CH2C(O)CHNCH2O(ads) → CH2C(O)CHNCHO(ads) + H(ads) on the Cu(111) surface; harmonic transition-state theory on RPBE//rev-vdW-DF2; lg(k_fwd/s⁻¹) at 200 °C: 1.7; lg(k_fwd/s⁻¹) at 300 °C: 3.6; lg(k_fwd/s⁻¹) at 400 °C: 5.0; log10 of the site-normalized backward rate constant in s⁻¹ at unit coverages, 300 °C: 3.9
atomic O adsorbed on Si0.5Ge0.5(100), with OH on each dimer's Si and H on its Ge, on alternate sides of the row, coverage of 0.82 nm⁻²; r2SCAN+rVV10 (remark: one random arrangement of the alloy; a bond of the surface opens); substrate deformation energy E_def,sub: 1.13 eV; adsorbate-surface interaction energy relative to the deformed fragments: -7.87 eV; nonlocal correlation contribution to the adsorption energy (dispersion): -0.06 eV; ΔZPE of adsorption: 0.09 eV; largest harmonic wavenumber of the adsorbed species: 989 1/cm
hydroxylated α-cristobalite SiO2(101) (4.9 OH/nm², single silanols), etch step (*O)Si(OH)3 + H3PO4(g) → *OH + Si(OH)3(OPO(OH)2)(g) (H3PO4 breaking the last Si-O back bond; once the site has reacted with 2 H2O), cell area 1.63 nm²; r2SCAN+rVV10 (remark: this method missed its lab check on barriers); E_a (from the adsorbed state): 1.87 eV; E(TS) − E(separated reactants): 0.49 eV
amorphous In-Zn mixed oxide with a molar In-to-Zn ratio of 5:1, O atom (bonded to 3 In and 1 Zn; 3.47 Å from the defect) at interstitial H (charge +1; as a hydroxyl; nearest metals Zn at 2.6 Å, In at 2.7 Å, Zn at 2.8 Å, In at 2.9 Å and In at 3.2 Å); HSE06 on r2SCAN geometries (remark: such values missed their lab check; a learned potential made the glass); NQCC C_Q for ¹⁷O: -1.14 MHz
the gas-phase reaction Pt(CO)2 → Pt(CO) + CO; CCSD(T)//PBE0-D3(BJ) (remark: not checked against measurements); bond dissociation enthalpy, ΔH_298: 191.0 kJ/mol
TiN(100) (clean surface), O atom (bonded to C, and to Ti of the surface; O-C 1.23 Å, O-surface Ti 2.11 Å) of intact adsorbed Mo(CO)6, surface coverage 0.86 nm⁻²; r2SCAN on r2SCAN+rVV10 geometries; ground-state Bader charge of O: -1.24 e; QTAIM charge of O in the presence of the core hole, including the hole's charge: -0.79 e; adsorbate Bader electron gain in the core-hole state (overstates charge transfer): 0.87
Cl substituting for Si at the (211) twin boundary in C11b MoSi2, substituting for Si 2.5 Å from the boundary plane, one solute atom per 0.85 nm²; DFT-r2SCAN (remark: not checked against measurements); solute binding energy relative to a substitutional site in bulk MoSi2, negative if bound: -0.71 eV
amorphous Si3N4 with 4.3×10¹⁴ cm⁻² NH2 and 4.3×10¹⁴ cm⁻² NH, tetrakis(dimethylamido)hafnium adsorbed on a full inhibitor layer of HCOOH (bound by HCOOH + NH2* → CHO2* + NH3; 4.3 per nm²), less one molecule per cell,, surface cell area 1.16 nm²; r2SCAN+rVV10 (remark: not checked against measurements; one patch of a glass that a learned potential made; the slab has a lower form); molecular adsorption energy (negative if bound): -1.12 eV
TS2 for Si–O cleavage in Si(OH)2F-OSiH3 (SiO2 cluster model) by HF + H3O⁺ in water, 3 further explicit waters, etchant at 1 mol/L, its parts already together, associative path; at this point: H transfer; ωB97M-V/SMD//B3LYP-D4; Si-O Wiberg bond order (bond to the leaving group): 0.47; IAO partial charge of the central Si: 1.98 e; IAO charge on the leaving O: -0.93 e
amorphous In-Ga-Zn oxide (In:Ga:Zn = 1:3:6), O atom (bonded to 2 Ga and 2 Zn; 2.81 Å from the defect) at interstitial H (charge -1; as H on metal; nearest metals Ga at 1.6 Å, Zn at 1.9 Å, Zn at 2.6 Å, Ga at 2.7 Å and Ga at 3.1 Å); DFT-r2SCAN (remark: not checked against measurements; a learned potential made the glass; usually not the lowest form at this charge; without the cell's charged background, about 0.2 eV higher per unit of positive charge; with the core hole its sign may differ); initial-state O 1s core-level binding energy shift relative to the O average in the defect-free film: 0.34 eV; O 1s BE shift (initial state only, same atom, defective minus pristine): -0.19 eV
hydroxylated (-111) surface of monoclinic HfO2 with 2.3 terminal and 2.3 bridging OH groups per nm², C atom (bonded to H and 2 C; one of 5 alike) of intact adsorbed benzaldehyde, surface coverage 0.76 nm⁻²; HSE06 ΔSCF on r2SCAN+rVV10 geometries (remark: its lab check passed, but had no case like this); C 1s core-electron binding energy (CEBE) from the adsorbate-free substrate's vacuum level on a scale anchored to one measured line: 290.73 eV
a shorted capacitor of wurtzite Al0.67Sc0.33N (0001) between Al(111) electrodes, 8 cation planes thick, ordered alloy with zigzag chains of the rarer cation, fcc Al strained to fit the film, abrupt single-domain model, with 1/3 N removed and 1/3 O added for each outermost cation at its top interface; LDA on r2SCAN+rVV10 geometries (remark: not checked against measurements; an electrode reconstructed); [E(P↑) − E(P↓)]/A: 0.22 J m⁻²